evGW@r²SCAN run on SnGeO4 (Cmmm), -1.5% biaxial strain in the (001) plane finished: calculated band gap = 3.96 eV
r²SCAN run on Ag3Ca2 (No. 71), with the lattice vectors of Ca2Pd3 finished: calculated band gap = 0.00 eV
evGW0@r²SCAN run on BeSe2Te3Zn4 (No. 8) finished: calculated band gap = 2.61 eV
HSE run on monoclinic hafnium(IV) oxide (No. 14) finished: calculated band gap = 5.62 eV [experiment: band gap = 5.7 eV (monoclinic)]